Relaxed structures from a DFT study of interstitial O near the interface of SiO2 on Si(111)

They can include metastable forms and reference structures, such as a clean host or a free molecule. Learned potentials proposed many of the starting structures, and made any amorphous part.

A periodic cell (H6O86Si182), relaxed in r2SCAN:
274
Lattice="11.5491 0 0 0 13.3358 0 -0.2515 0.7446 30.4363" pbc="T T T"
Si 8.951 10.567 0.278
Si 6.217 10.654 0.252
Si 9.552 3.653 0.519
Si 1.88 10.498 0.488
Si 11.423 0.303 0.661
Si 3.811 0.425 0.724
Si 7.652 0.392 0.696
Si 1.949 3.374 0.715
Si 0.104 6.862 0.674
Si 3.687 6.872 0.711
Si 5.666 3.642 0.815
Si 7.607 6.808 0.851
Si 11.436 2.503 1.418
Si 9.648 5.837 1.44
Si 1.864 12.621 1.406
Si 5.713 12.601 1.433
Si 7.659 2.593 1.465
Si 1.888 5.596 1.457
Si 7.551 9.064 1.461
Si 9.54 12.516 1.454
Si 5.626 5.843 1.593
Si 0.634 8.923 1.634
Si 3.839 2.5 1.73
Si 3.088 8.913 1.66
Si 7.653 2.502 3.828
Si 11.472 2.492 3.801
Si 1.874 5.778 3.836
Si 9.603 5.8 3.809
Si 7.616 9.132 3.813
Si 1.856 12.501 3.786
Si 5.702 12.488 3.798
Si 9.555 12.463 3.806
Si 5.675 5.817 3.921
Si -0.01 9.142 3.873
Si 3.726 9.153 3.895
Si 3.796 2.481 4.022
Si 1.827 1.362 4.641
Si 9.561 1.358 4.601
Si 7.651 4.724 4.614
Si 11.497 4.692 4.641
Si 9.569 8.035 4.579
Si 5.683 8.053 4.636
Si 3.77 11.392 4.609
Si 7.622 11.361 4.588
Si 11.49 11.377 4.599
Si 5.745 1.354 4.655
Si 3.769 4.711 4.725
Si 1.857 7.993 4.718
Si 1.841 1.354 7.005
Si 5.735 1.351 7.004
Si 9.563 1.358 6.967
Si -0.058 4.694 6.994
Si 7.651 4.717 6.97
Si 1.864 7.991 7.047
Si 5.703 8.047 6.995
Si 9.57 8.033 6.961
Si 3.778 11.376 6.978
Si 7.637 11.359 6.955
Si 11.489 11.368 6.961
Si 3.787 4.702 7.055
Si 7.65 0.234 7.77
Si 11.467 0.24 7.789
Si 3.785 0.259 7.784
Si 1.853 3.579 7.792
Si 5.736 3.586 7.76
Si 9.559 3.584 7.753
Si 3.8 6.92 7.819
Si 7.635 6.937 7.772
Si 11.473 6.912 7.794
Si 1.851 10.241 7.754
Si 5.707 10.27 7.768
Si 9.564 10.256 7.755
Si 1.861 3.586 10.141
Si 5.745 3.589 10.109
Si 9.564 3.592 10.104
Si -0.056 6.921 10.145
Si 7.638 6.934 10.143
Si 1.846 10.243 10.11
Si 5.715 10.268 10.129
Si 9.568 10.261 10.128
Si -0.085 13.577 10.149
Si 7.643 13.572 10.123
Si 3.789 0.261 10.154
Si 3.801 6.919 10.155
Si -0.079 2.476 10.899
Si 3.812 2.51 10.898
Si 7.658 2.457 10.892
Si 1.874 5.807 10.932
Si 5.713 5.797 10.93
Si 9.568 5.816 10.899
Si -0.074 9.138 10.948
Si 3.78 9.153 10.889
Si 7.644 9.164 10.923
Si 1.85 12.457 10.895
Si 5.717 12.48 10.94
Si 9.539 12.471 10.965
Si -0.07 2.481 13.244
Si 3.829 2.54 13.247
Si 7.676 2.456 13.242
Si 9.592 5.823 13.243
Si 3.776 9.153 13.23
Si 1.842 12.443 13.24
Si 1.891 5.811 13.293
Si 5.705 5.791 13.289
Si -0.084 9.131 13.327
Si 7.65 9.169 13.288
Si 5.717 12.483 13.309
Si 9.514 12.482 13.342
Si 1.897 1.368 13.859
Si 7.677 4.688 13.948
Si 5.728 1.4 14.03
Si -0.042 4.698 14.04
Si 5.708 8.043 13.964
Si 3.777 11.357 14.038
Si 9.583 1.381 14.13
Si 1.88 8.034 14.066
Si 9.524 8.009 14.127
Si -0.11 11.369 14.077
Si 3.783 4.725 14.204
Si 7.6 11.355 14.205
Si 1.937 1.348 16.143
Si 7.706 4.658 16.258
Si 5.705 8.048 16.282
Si 5.723 1.416 16.373
Si -0.005 4.716 16.389
Si 1.897 8.043 16.423
Si 3.747 11.347 16.386
Si 11.38 11.364 16.435
Si 9.614 1.409 16.526
Si 9.49 7.945 16.517
Si 7.558 11.341 16.633
Si 3.785 4.737 16.657
Si 3.808 13.587 17.046
Si 1.771 10.282 17.111
Si 0.076 13.622 17.084
Si 1.825 3.452 17.176
Si 5.816 3.643 17.171
Si 9.628 3.682 17.247
Si 7.467 6.794 17.16
Si -0.029 6.936 17.176
Si 7.612 13.657 17.197
Si 3.866 7.059 17.334
Si 5.565 10.164 17.293
Si 9.498 10.154 17.311
H 3.767 13.621 18.526
O 6.948 6.474 18.719
O 1.638 10.33 18.744
O 0.548 13.784 18.667
O 7.416 0.567 18.821
O 1.535 2.989 18.752
O 6.177 3.872 18.777
O 9.74 3.918 18.886
O 4.15 7.46 18.937
O 5.247 9.871 18.909
O 9.558 9.896 18.955
Si 0.167 6.844 19.506
Si 1.207 1.625 19.569
Si 6.589 5.179 19.656
H 1.205 5.857 19.881
Si 4.536 8.753 19.878
O 10.248 6.302 20.039
O 8 11.671 20.005
O 0.597 8.303 20.13
Si 9.539 4.84 20.216
Si 1.606 9.583 20.168
Si 8.031 13.274 20.162
O 2.55 1.078 20.281
Si 8.902 10.377 20.352
O 9.533 13.811 20.369
O 7.946 4.909 20.492
O 3.133 9.211 20.537
O 5.321 5.4 20.649
O 0.14 1.909 20.742
O 7.974 9.266 21.062
O 5.517 8.544 21.172
O 1.112 10.668 21.249
O 10.043 10.753 21.406
O 7.194 13.695 21.444
Si 10.636 0.912 21.46
O 10.196 4.183 21.516
O 4.783 1.348 21.568
Si 3.185 1.434 21.716
Si -0.138 11.304 22.03
O -0.162 12.917 21.975
Si 6.705 9.221 22.069
O 2.747 2.934 22.155
Si 5.196 5.548 22.256
Si 6.059 0.875 22.427
O 1.354 6.723 22.572
O 6.342 10.708 22.612
O 10.019 1.814 22.665
O 6.628 6.169 22.652
O 3.922 6.452 22.721
Si 10.462 3.374 22.874
H 0.552 7.092 22.947
O 2.647 13.744 22.858
O 5.151 4.139 23.044
O 6.672 2.066 23.314
O 0.453 3.432 23.269
O 5.615 13.046 23.43
Si 2.018 3.367 23.543
O 7.073 8.472 23.479
Si 2.55 6.309 23.589
O -0.063 10.82 23.556
Si 6.058 11.591 23.938
Si 7.008 6.945 24.003
Si 6.036 3.307 24.105
O 9.717 4.087 24.1
O 2.508 4.78 24.087
Si 2.254 0.677 24.416
O 8.421 6.395 24.601
O 2.352 2.265 24.677
O 0.726 13.585 24.669
O 7.247 4.111 24.782
O 4.805 11.028 24.786
Si 0.686 10.547 24.948
O 2.267 10.845 24.868
O 7.332 11.728 24.944
H 9.836 13.03 24.868
Si 8.663 4.833 25.036
O 5.787 6.634 25.046
O 2.367 7.135 24.976
O 5.055 2.838 25.302
O 0.556 8.983 25.275
O 3.274 13.204 25.371
Si 3.504 11.611 25.547
Si 11.087 13.03 25.622
O 0.008 11.522 26.05
Si 1.439 7.886 26.062
Si 7.503 11.956 26.547
O 9.151 4.769 26.577
Si 5.723 6.241 26.624
Si 5.065 3.234 26.871
O 0.315 7.041 26.901
O 10.914 13.951 26.928
O 5.8 4.674 26.995
O 8.916 11.306 27.013
O 7.494 13.513 26.953
O 3.662 11.344 27.138
O 7.033 6.989 27.168
O 2.424 8.524 27.18
O 4.329 6.719 27.258
O 6.275 11.239 27.28
O 8.416 2.515 27.517
O 3.591 3.312 27.509
O 10.622 9.281 27.647
O 5.852 2.1 27.694
O 10.905 3.149 27.763
Si 9.402 3.745 27.81
Si 7.301 1.445 27.93
O 1.539 1.751 27.883
O 4.88 9.142 27.924
Si -0.062 1.656 28.006
Si 10.905 7.719 28.028
Si 3.732 8.017 27.988
Si 4.922 10.751 27.963
Si 9.361 10.193 28.093
O 9.463 6.997 28.156
Si 7.961 7.589 28.309
O 8.084 9.198 28.259
Si 2.672 2.624 28.635
O 9.164 4.371 29.295
H 1.62 11.152 29.44
O 7.453 1.126 29.492
O 11.055 1.089 29.456
O 1.972 3.788 29.541
O 0.06 7.623 29.475
O 3.373 7.665 29.51
O 9.742 10.838 29.539
O 4.832 11.185 29.523
O 3.522 1.582 29.556
O 7.235 7.202 29.684
H 5.294 4.381 29.765
O 7.352 11.78 29.845

A periodic cell (H6O86Si182), relaxed in r2SCAN:
274
Lattice="11.5491 0 0 0 13.3358 0 -0.2515 0.7446 30.4363" pbc="T T T"
Si 9.492 3.554 0.55
Si 0.001 6.503 0.508
Si 7.541 0.224 0.647
O 11.518 8.109 0.615
Si 11.436 0.311 0.704
Si 1.98 3.399 0.74
Si 3.7 6.937 0.713
Si 5.599 10.296 0.674
Si 1.896 10.443 0.747
Si 9.539 10.396 0.67
Si 3.822 0.421 0.784
Si 5.661 3.658 0.806
Si 7.626 6.838 0.816
Si 7.608 9.168 1.316
Si 7.586 2.459 1.39
Si 11.45 2.52 1.437
Si 1.915 5.636 1.472
Si 9.557 5.707 1.486
Si 3.717 9.163 1.499
Si 11.484 9.466 1.529
Si 5.656 12.483 1.508
Si 1.878 12.64 1.478
Si 9.492 12.574 1.472
Si 5.639 5.871 1.565
Si 3.857 2.511 1.755
Si 7.613 9.162 3.726
Si 7.628 2.481 3.782
Si 11.461 2.498 3.816
Si 1.849 5.774 3.833
Si 9.579 5.795 3.834
Si 3.766 9.16 3.848
Si 1.847 12.527 3.838
Si 9.531 12.497 3.826
Si 5.671 5.839 3.899
Si 11.475 9.17 3.851
Si 5.68 12.5 3.86
Si 3.788 2.499 4.043
Si 9.54 1.382 4.611
Si 7.624 4.708 4.594
Si 1.844 8.021 4.597
Si 9.529 8.046 4.574
Si 5.706 8.073 4.62
Si 3.752 11.387 4.637
Si 7.612 11.364 4.594
Si 11.466 11.402 4.616
Si 1.818 1.386 4.675
Si 5.733 1.371 4.678
Si 3.764 4.735 4.718
Si 11.477 4.694 4.652
Si 1.829 1.377 7.029
Si 5.723 1.367 7.021
Si 9.546 1.381 6.974
Si 3.775 4.725 7.048
Si 7.63 4.715 6.957
Si 11.48 4.71 6.999
Si 1.851 8.032 6.955
Si 9.54 8.046 6.952
Si 5.709 8.065 6.979
Si 3.765 11.383 6.996
Si 7.627 11.367 6.96
Si 11.466 11.391 6.973
Si 1.831 10.255 7.747
Si 7.639 0.245 7.774
Si 3.773 0.27 7.792
Si 11.45 0.262 7.796
Si 1.845 3.603 7.8
Si 5.718 3.603 7.766
Si 9.543 3.604 7.755
Si 7.621 6.937 7.766
Si 11.472 6.942 7.754
Si 3.779 6.954 7.775
Si 5.699 10.28 7.774
Si 9.549 10.265 7.762
Si 7.634 0.246 10.126
Si 1.852 3.603 10.145
Si 5.73 3.603 10.111
Si 9.551 3.608 10.105
Si -0.06 6.943 10.116
Si 3.784 6.942 10.123
Si 7.626 6.941 10.135
Si 1.831 10.249 10.104
Si 5.706 10.277 10.132
Si 9.556 10.271 10.132
Si 3.779 0.27 10.159
Si 11.451 0.255 10.154
Si -0.09 2.491 10.898
Si 3.8 2.52 10.898
Si 7.646 2.47 10.89
Si 1.864 5.827 10.92
Si 5.694 5.814 10.915
Si 9.565 5.835 10.886
Si -0.087 9.148 10.948
Si 3.767 9.165 10.884
Si 7.633 9.17 10.922
Si 1.837 12.465 10.891
Si 5.708 12.489 10.942
Si 9.527 12.481 10.97
Si -0.08 2.491 13.241
Si 3.819 2.546 13.245
Si 7.666 2.466 13.239
Si 9.589 5.837 13.233
Si 3.766 9.162 13.225
Si 1.833 12.448 13.238
Si 1.883 5.824 13.283
Si 5.692 5.803 13.276
Si -0.094 9.139 13.326
Si 7.642 9.174 13.285
Si 5.711 12.49 13.31
Si 9.506 12.49 13.346
Si 1.888 1.375 13.853
Si 7.67 4.701 13.935
Si 5.719 1.407 14.029
Si -0.05 4.709 14.033
Si 5.697 8.051 13.956
Si 3.77 11.365 14.038
Si 9.573 1.391 14.128
Si 1.871 8.043 14.062
Si 9.515 8.018 14.13
Si -0.117 11.375 14.081
Si 3.774 4.733 14.193
Si 7.593 11.359 14.204
Si 1.929 1.351 16.137
Si 7.705 4.666 16.247
Si 5.696 8.05 16.273
Si 5.718 1.418 16.371
Si -0.011 4.721 16.382
Si 1.888 8.047 16.418
Si 3.744 11.352 16.386
Si 11.378 11.367 16.441
Si 9.604 1.414 16.524
Si 9.483 7.952 16.523
Si 3.781 4.738 16.643
Si 7.555 11.336 16.632
Si 3.8 13.593 17.044
Si 1.772 10.284 17.114
Si 0.067 13.627 17.078
Si 1.822 3.457 17.164
Si 5.815 3.646 17.159
Si 9.624 3.687 17.247
Si 7.458 6.799 17.152
Si -0.036 6.939 17.174
Si 7.606 13.651 17.189
Si 3.857 7.056 17.32
Si 5.561 10.162 17.292
Si 9.498 10.16 17.323
H 3.754 13.633 18.524
O 0.536 0.461 18.661
O 1.536 2.998 18.743
O 6.934 6.48 18.709
O 1.66 10.326 18.748
O 7.408 0.541 18.814
O 6.18 3.874 18.763
O 9.743 3.922 18.886
O 4.137 7.448 18.924
O 5.247 9.856 18.907
O 9.567 9.915 18.969
Si 0.176 6.84 19.501
Si 1.192 1.64 19.561
Si 6.585 5.181 19.645
H 1.218 5.851 19.861
Si 4.541 8.73 19.871
O 10.262 6.298 20.047
O 7.994 11.662 20.048
O 0.609 8.299 20.125
Si 9.539 4.842 20.218
Si 1.621 9.576 20.171
Si 8.024 13.269 20.163
O 2.523 1.082 20.286
Si 8.913 10.375 20.377
O 9.526 13.81 20.36
O 7.945 4.921 20.478
O 3.147 9.198 20.546
O 5.319 5.39 20.64
O 0.115 1.938 20.722
O 5.54 8.486 21.145
O 7.999 9.243 21.075
O 1.122 10.66 21.251
Si 10.631 0.922 21.442
O 10.055 10.752 21.433
O 7.186 13.726 21.43
O 10.171 4.188 21.533
O 4.757 1.341 21.56
Si 3.16 1.439 21.718
O -0.141 12.934 21.934
Si -0.117 11.322 22.028
Si 6.713 9.164 22.06
O 2.719 2.938 22.159
Si 5.184 5.521 22.247
Si 6.028 0.849 22.413
O 1.349 6.703 22.531
O 6.306 10.64 22.594
O 10.014 1.808 22.659
O 6.627 6.108 22.666
O 3.918 6.44 22.701
Si 10.443 3.37 22.885
H 0.539 7.065 22.895
O 2.635 13.751 22.867
O 5.112 4.104 23.021
O 6.61 2.016 23.348
O 0.432 3.442 23.285
O 5.598 12.986 23.378
O 7.076 8.413 23.472
Si 2 3.38 23.551
Si 2.54 6.318 23.566
O -0.011 10.898 23.569
Si 6.051 11.544 23.908
Si 6.983 6.893 24.019
Si 5.977 3.278 24.102
O 9.686 4.057 24.12
O 2.489 4.798 24.093
Si 2.257 0.689 24.427
O 2.343 2.278 24.683
O 8.37 6.336 24.676
O 0.733 13.592 24.688
O 7.2 4.061 24.773
O 4.816 11.02 24.802
O 2.35 7.194 24.923
O 7.356 11.668 24.875
H 9.842 13.056 24.91
O 5.726 6.595 25.025
Si 0.702 10.588 24.971
O 2.291 10.845 24.956
Si 8.612 4.761 25.068
O 4.999 2.863 25.319
O 0.513 9.027 25.268
O 3.292 13.221 25.37
Si 3.541 11.634 25.584
Si 11.099 13.049 25.655
Si 1.403 7.911 26.018
O 0.019 11.543 26.084
Si 7.569 11.854 26.476
O 9.039 4.585 26.615
Si 5.638 6.266 26.615
O 0.258 7.028 26.773
Si 5.099 3.238 26.889
O 8.967 11.15 26.912
O 7.543 13.42 26.886
O 5.787 4.708 27.015
O 10.942 13.966 26.962
O 4.236 6.742 27.232
O 6.865 7.138 27.158
O 2.354 8.536 27.177
O 3.767 11.418 27.174
O 6.375 11.118 27.25
O 5.958 2.099 27.632
O 3.652 3.284 27.579
O 8.526 2.316 27.812
O 10.94 3.153 27.81
Si 7.31 1.286 27.943
O 1.576 1.749 27.916
Si 9.405 3.657 27.891
O 9.339 6.975 27.864
O 10.656 9.206 27.92
Si -0.025 1.657 28.048
Si 10.837 7.569 27.961
Si 3.657 8.033 27.998
O 4.801 9.166 28.02
Si 5.006 10.765 27.991
Si 9.361 10.179 28.155
Si 7.905 7.595 28.266
O 8.085 9.196 28.38
Si 2.708 2.605 28.686
O 9.174 4.387 29.325
O -0.093 6.987 29.337
O 11.101 1.081 29.497
O 3.286 7.645 29.511
O 9.53 11.105 29.465
O 5.082 11.306 29.502
O 7.248 14.051 29.451
O 3.548 1.558 29.608
O 2.003 3.777 29.576
O 7.301 7.112 29.67
H 1.583 11.121 29.692
H 5.239 4.392 29.761

A periodic cell (H6O86Si182), relaxed in r2SCAN:
274
Lattice="11.5491 0 0 0 13.3358 0 -0.2515 0.7446 30.4363" pbc="T T T"
O 0.805 9.719 0.372
Si 9.507 3.572 0.549
Si 2.22 10.519 0.456
Si 7.606 0.186 0.636
Si 11.445 0.268 0.682
Si 1.949 3.451 0.728
Si 11.485 6.782 0.731
Si 3.712 6.943 0.722
Si 5.623 10.326 0.681
Si 9.461 10.258 0.662
Si 3.819 0.452 0.785
Si 5.676 3.629 0.8
Si 7.585 6.844 0.834
Si 7.617 2.438 1.384
Si 11.449 2.496 1.426
Si 11.281 9.015 1.404
Si 7.539 9.151 1.36
Si 1.865 5.713 1.482
Si 9.534 5.727 1.494
Si 3.789 9.16 1.512
Si 5.673 12.517 1.497
Si 9.539 12.464 1.468
Si 1.902 12.607 1.452
Si 5.626 5.836 1.571
Si 3.835 2.548 1.747
Si 7.639 2.471 3.776
Si 11.467 2.491 3.807
Si 1.865 5.772 3.844
Si 9.572 5.794 3.842
Si 7.611 9.156 3.754
Si 11.497 9.152 3.767
Si 1.855 12.507 3.814
Si 9.544 12.48 3.821
Si 5.674 5.824 3.904
Si 3.776 9.163 3.854
Si 5.692 12.501 3.851
Si 3.791 2.494 4.036
Si 9.549 1.368 4.602
Si 7.627 4.695 4.599
Si 11.482 4.691 4.643
Si 1.849 8.02 4.588
Si 9.549 8.047 4.561
Si 5.705 8.059 4.631
Si 3.764 11.389 4.632
Si 7.618 11.363 4.598
Si 11.479 11.372 4.583
Si 1.822 1.37 4.657
Si 5.739 1.368 4.67
Si 3.77 4.722 4.727
Si 1.854 8.03 6.949
Si 9.552 8.042 6.943
Si 11.476 11.369 6.948
Si 1.833 1.363 7.014
Si 5.727 1.362 7.014
Si 9.552 1.368 6.966
Si 7.634 4.704 6.959
Si 11.483 4.701 6.992
Si 5.711 8.053 6.986
Si 3.771 11.378 6.992
Si 7.631 11.361 6.962
Si 3.777 4.715 7.053
Si 11.477 6.933 7.749
Si 1.838 10.248 7.745
Si 7.642 0.24 7.771
Si 11.456 0.242 7.779
Si 3.778 0.264 7.787
Si 1.845 3.589 7.793
Si 5.721 3.594 7.769
Si 9.549 3.591 7.752
Si 3.778 6.945 7.775
Si 7.631 6.929 7.759
Si 5.703 10.271 7.773
Si 9.556 10.259 7.756
Si 1.853 3.592 10.139
Si 5.733 3.593 10.113
Si 9.555 3.597 10.102
Si -0.058 6.934 10.113
Si 3.783 6.933 10.123
Si 7.631 6.932 10.13
Si 1.834 10.241 10.102
Si 5.709 10.268 10.131
Si 9.56 10.263 10.127
Si 7.636 13.575 10.124
Si 11.454 13.577 10.14
Si 3.781 0.263 10.154
Si -0.088 2.477 10.891
Si 3.801 2.511 10.896
Si 7.649 2.462 10.892
Si 1.865 5.815 10.916
Si 5.697 5.807 10.911
Si 9.568 5.825 10.884
Si -0.084 9.139 10.946
Si 3.769 9.156 10.883
Si 7.637 9.161 10.918
Si 1.84 12.456 10.886
Si 5.711 12.482 10.939
Si 9.531 12.472 10.964
Si -0.078 2.48 13.235
Si 3.82 2.537 13.243
Si 7.667 2.458 13.241
Si 9.588 5.828 13.233
Si 3.767 9.152 13.225
Si 1.834 12.44 13.234
Si 1.881 5.813 13.279
Si 5.693 5.795 13.273
Si -0.094 9.129 13.326
Si 7.644 9.164 13.283
Si 5.712 12.482 13.307
Si 9.508 12.481 13.341
Si 1.889 1.365 13.852
Si 7.669 4.693 13.94
Si 5.72 1.399 14.028
Si -0.051 4.698 14.03
Si 5.699 8.042 13.956
Si 3.771 11.356 14.034
Si 9.575 1.381 14.125
Si 1.87 8.032 14.06
Si 9.515 8.008 14.134
Si -0.116 11.367 14.077
Si 3.773 4.724 14.189
Si 7.594 11.35 14.201
Si 1.931 1.342 16.137
Si 7.699 4.657 16.255
Si 5.695 8.04 16.274
Si 5.718 1.409 16.371
Si -0.016 4.711 16.379
Si 1.885 8.035 16.416
Si 3.743 11.341 16.382
Si 11.378 11.359 16.436
Si 9.607 1.404 16.52
Si 9.48 7.942 16.531
Si 3.777 4.729 16.64
Si 7.554 11.327 16.629
Si 3.801 13.582 17.042
Si 1.77 10.273 17.109
Si 0.069 13.618 17.079
Si 1.816 3.449 17.161
Si 5.807 3.637 17.164
Si 9.62 3.676 17.248
Si 7.451 6.788 17.166
Si -0.037 6.926 17.178
Si 7.609 13.642 17.183
Si 3.854 7.046 17.317
Si 5.558 10.152 17.289
Si 9.498 10.155 17.322
H 3.756 13.618 18.522
O 1.523 2.996 18.74
O 6.919 6.467 18.721
O 1.655 10.311 18.742
O 0.542 13.788 18.661
O 7.42 0.538 18.808
O 6.157 3.868 18.772
O 9.736 3.909 18.889
O 4.135 7.436 18.923
O 5.241 9.846 18.903
O 9.572 9.924 18.97
Si 0.164 6.828 19.509
Si 1.194 1.634 19.56
Si 6.568 5.169 19.659
H 1.202 5.841 19.888
Si 4.535 8.72 19.868
O 10.245 6.288 20.044
O 0.597 8.29 20.124
O 7.99 11.662 20.057
Si 9.527 4.829 20.22
Si 1.614 9.564 20.166
Si 8.032 13.269 20.16
O 2.536 1.093 20.277
Si 8.912 10.374 20.377
O 9.54 13.792 20.355
O 7.933 4.902 20.482
O 3.139 9.185 20.541
O 0.124 1.92 20.731
O 5.306 5.373 20.666
O 5.534 8.481 21.143
O 7.991 9.238 21.059
O 1.116 10.653 21.241
Si 10.636 0.905 21.447
O 10.049 10.739 21.443
O 7.197 13.751 21.421
O 4.773 1.394 21.539
O 10.164 4.177 21.535
Si 3.175 1.464 21.705
Si 6.71 9.166 22.049
Si -0.118 11.304 22.034
O -0.144 12.916 21.953
O 2.721 2.96 22.146
Si 5.179 5.518 22.274
Si 6.032 0.875 22.395
O 1.363 6.787 22.588
O 6.303 10.644 22.576
O 10.008 1.794 22.656
O 6.626 6.11 22.669
O 3.921 6.444 22.743
Si 10.439 3.354 22.883
O 2.663 13.77 22.856
H 0.57 7.177 22.962
O 5.112 4.11 23.068
O 0.43 3.418 23.277
O 5.564 12.996 23.323
O 6.622 2.021 23.352
Si 1.998 3.383 23.542
O 7.084 8.421 23.46
Si 2.541 6.337 23.61
O 0.002 10.856 23.568
Si 6.04 11.569 23.873
Si 7.003 6.902 24.011
Si 5.994 3.274 24.129
O 9.691 4.038 24.126
O 2.46 4.805 24.091
Si 2.28 0.698 24.417
O 8.402 6.342 24.637
O 2.365 2.288 24.673
O 0.755 13.602 24.673
O 7.215 4.068 24.796
O 4.825 11.035 24.788
O 7.35 11.743 24.826
H 9.865 13.07 24.866
O 5.764 6.616 25.042
O 2.36 7.16 25.003
Si 0.717 10.584 24.979
O 2.303 10.856 24.956
Si 8.631 4.776 25.064
O 5.031 2.822 25.344
O 0.553 9.024 25.309
O 3.308 13.229 25.368
Si 3.555 11.642 25.584
Si 11.11 13.062 25.628
Si 1.457 7.941 26.094
O 0.027 11.559 26.068
Si 7.555 11.957 26.422
O 9.076 4.654 26.614
Si 5.701 6.255 26.626
O 7.516 13.521 26.823
Si 5.082 3.231 26.908
O 8.957 11.277 26.874
O 10.934 13.986 26.931
O 5.781 4.692 27.013
O 0.34 7.126 26.962
O 7.006 7.018 27.15
O 2.466 8.604 27.177
O 6.382 11.212 27.214
O 3.788 11.421 27.174
O 4.331 6.78 27.27
O 3.62 3.303 27.565
O 5.91 2.11 27.713
O 8.48 2.398 27.784
O 10.926 3.159 27.813
O 10.625 9.361 27.846
Si 7.3 1.333 27.941
O 1.558 1.761 27.923
Si 9.405 3.705 27.885
Si -0.043 1.661 28.037
O 9.444 7.036 28.048
Si 3.745 8.076 28.016
O 4.898 9.201 28.039
Si 5.05 10.806 27.99
Si 10.889 7.761 28.078
Si 9.293 10.264 28.091
O 8.05 9.225 28.227
Si 7.952 7.615 28.275
Si 2.685 2.631 28.684
O 9.188 4.423 29.326
O 7.316 14.052 29.433
O 11.077 1.064 29.477
O -0.035 7.512 29.539
O 3.34 7.682 29.518
O 9.379 11.119 29.455
O 5.157 11.341 29.501
H 2.411 11.5 29.496
O 3.529 1.591 29.61
O 1.984 3.813 29.569
O 7.273 7.211 29.668
H 5.252 4.385 29.756
